Simulation summary

RhAl (Pm-3m), interstitial O, under 1 bar each of H2O and H2, if no compound forms by r2SCAN (remark: not checked against measurements) => common logarithm of the equilibrium O-to-host atom ratio in solid solution at 100 °C -37.0, common logarithm of the equilibrium O-to-host atom ratio in solid solution at 400 °C -21.2, common logarithm of the equilibrium O-to-host atom ratio in solid solution at 800 °C -13.8
O atom occupying a grain-boundary interstice in hcp Ru, asymmetric 77° boundary, (9 -5 -4 -3)/(-3 8 -5 -7), site ranked 73 of 116 by stability with a machine-learned interatomic potential (1 = most stable), 1.09 solute atoms/nm² by PBEsol + Landauer transport (remark: the same calculation in r2SCAN missed its lab check on pure metals' clean boundaries) => change in specific resistance relative to the clean grain boundary 0.064 fΩ m², RA product 0.770 fΩ m², mean electron reflection probability for incidence from the (9 -5 -4 -3) grain 53.2 %, mean electron reflection probability for incidence from the (-3 8 -5 -7) grain 56.7 %, specific Landauer conductance (per unit area) 0.7136 ×10¹⁵ S/m²
adsorbed SiH3(NiPr2) on β-Si3N4(0001) with surface densities of 6.0 nm⁻² NH2 and 6.0 nm⁻² NH, molecular adsorption, coverage 0.67 nm⁻² by RPBE-D3//r2SCAN+rVV10 (remark: not checked against measurements) => electronic adsorption energy ΔE_ads, exothermic negative -0.55 eV
pristine Co(0001), surface Co atom (bonded to 9 Co, and to S of the adsorbate; 0.1 Å above the adsorbate-free surface's top heavy atom; one of 2 alike) beside the adsorbed product of the step EtSH → SEt* + H* (EtSH dissociates at a bond to H), coverage 1.19 × 10¹⁴ cm⁻² by r2SCAN+rVV10 (remark: the product may have lower forms) => min. Co-Co bond distance 2.40 Å, Co-Co bond length (max) 2.62 Å, cobalt–sulfur bond distance to the adsorbate 2.22 Å
amorphous In-Ga-Zn oxide (In:Ga:Zn = 2:1:3), Zn atom (bonded to 4 O; 3.55 Å from the defect) at an O vacancy holding one H (charge -1; as H on metal; the missing O was bonded to 1 In, 2 Ga and 1 Zn; nearest metals Ga at 1.3 Å, In at 1.7 Å, Zn at 2.7 Å, Ga at 3.1 Å and Zn at 3.3 Å) by LAK on r2SCAN geometries (remark: such values missed their lab check; a learned potential made the glass; metals trap two of the electrons, and in HSE06 such forms are almost never as stable as charge +1; the sign means little, as η is near 1) => ⁶⁷Zn NMR quadrupolar coupling parameter C_Q 12.6 MHz
elementary step cyclo[CCH(O)CH2CH2CCHCH2CH]* → cyclo[CCH(O)CH2CH2CCHCHCH]* + H* on the Rh(111) surface by optB88-vdW//rev-vdW-DF2 (remark: the same calculation in rev-vdW-DF2 missed its lab check) => energy barrier for the surface reaction from the adsorbed initial state 0.61 eV
O2 adsorbed on Si/Ti-terminated Ti5Si3(0001) by detailed balance with unit sticking on rev-vdW-DF2 (remark: this method missed its lab check on binding energies; the program warned about an electronic state; some starts fell apart, so it may be short-lived) => log10 k_des(200 °C) in s⁻¹ -8.7, log10 k_des(300 °C) in s⁻¹ -4.3, log10 k_des(400 °C) in s⁻¹ -1.3
the gas-phase dissociative ionization e⁻ + TeCl4 → TeCl3⁺ + Cl + 2 e⁻ by r2SCAN-D4//ωB97X-D3(BJ) (remark: not checked against measurements) => Eth (thermochemical, 0 K) 10.40 eV
densified a-SiO2, one HCl molecule, site of lowest insertion energy in one supercell, nearest atom of the unperturbed glass 2.78 Å from its center, tightest contact H–O 1.84 Å by r2SCAN+rVV10 (remark: not checked against measurements; the glass is a bond-switching model; for the intact gas, which may also react with the glass) => insertion energy (from the gas phase, negative when bound) 0.00 eV, E_sol(with ZPE) − E_sol(without ZPE) 0.06 eV
gas-phase reaction e + InH(NH2) → In(NH2) + H⁺ + 2e by ωB97M-V//ωB97X-D3(BJ) (remark: not checked against measurements) => Eth (thermochemical, 0 K) 14.55 eV
Pt2Si (I4/mmm), 0.2 at.% excess Si by r2SCAN + dilute-defect thermodynamics (remark: this method missed its lab check on diffusion in compounds) => effective Ea of diffusion by the Pt vacancy mechanism at 300 °C, basal plane, sum of formation and migration energies 1.52 eV, effective Ea of diffusion by the divacancy mechanism at 300 °C, basal plane, sum of formation and migration energies 4.25 eV, Q_eff (E_f + Em) for diffusion via Pt interstitials, ⊥ c, 300 °C 4.79 eV, Q_eff (E_f + Em) for diffusion via Si interstitials, ⊥ c, 300 °C 2.44 eV
amorphous indium gallium zinc oxide with an atomic ratio of In:Ga:Zn = 1:3:6, O atom (bonded to 3 Zn; 2.76 Å from the defect) at an O vacancy holding two H (charge +2; as one H on metal and a hydroxyl; the missing O was bonded to 1 In, 1 Ga and 1 Zn; nearest metals Ga at 2.1 Å, Zn at 2.5 Å, In at 2.7 Å, Zn at 3.3 Å and Ga at 3.5 Å) by r2SCAN (remark: not checked against measurements; a learned potential made the glass; without the cell's charged background, about 0.2 eV higher per unit of positive charge; with the core hole its sign may differ) => initial-state ΔBE(O 1s) vs. the O mean in the defect-free film -0.06 eV, initial-state O 1s core-level binding energy shift relative to the same atom in the defect-free structure 0.63 eV
Si(100)-2×1 slab with one NH2 on every dimer atom on one side of the row and one H on every dimer atom on the other, reaction N-H* + AlMe3 → N-AlMe2* + CH4 (first ligand exchange), 1.18 nm² supercell by RPBE//r2SCAN+rVV10 (remark: r2SCAN+rVV10 missed its lab check on barriers) => ΔE‡ relative to the adsorbed reactants 0.95 eV, ΔE‡ relative to separated reactants 0.65 eV, reverse activation energy relative to the adsorbed products 1.33 eV
rhombohedral YOF, C replacing F (C_{F}), best-case growth conditions for incorporation, μ_C = 0 eV and μ_F = -5.77 eV with the elemental standard states as zero by r2SCAN with HSE06 band edges (remark: not checked against measurements) => formation energy E_f of the defect with charge +3 for a Fermi level at the top of the valence band -4.91 eV, formation energy E_f of the defect with charge +2 for a Fermi level at the top of the valence band -1.73 eV, formation energy E_f of the defect with charge +1 for a Fermi level at the top of the valence band 1.34 eV, formation energy E_f of the defect with charge 0 for a Fermi level at the top of the valence band 5.35 eV, formation energy E_f of the defect with charge -1 for a Fermi level at the top of the valence band 8.99 eV, formation energy E_f of the defect with charge -2 for a Fermi level at the top of the valence band 13.40 eV
PtCl2(CO)2···HCOOH precursor complex on the gas-phase protolysis pathway to Pt(HCOO)Cl(CO)2 + HCl, spin singlet by ωB97M-V//ωB97X-D3(BJ) (remark: not checked against measurements) => H_rel (298 K, separated reactants as zero) -38.1 kJ mol⁻¹
AlMe3 adsorbed on bare 4H-SiC(11-20), molecular adsorption, coverage 0.93 nm⁻² by RPBE-D3//r2SCAN+rVV10 (remark: the same calculation in r2SCAN+rVV10 missed its lab check; counts from the monomer, though the vapour can be largely dimers) => electronic adsorption energy ΔE_ads, exothermic negative -2.84 eV